{"formula": "(30-31)-oriented hexagonal Ag5Ba surface", "sg": "P6/mmm, hexagonal", "xc": "r2SCAN", "electron work function [eV]": 3.26}
{"formula": "W5Ge3", "sg": "I4/mcm", "case": "(110) surface", "xc": "r2SCAN", "electron work function [eV]": 4.70}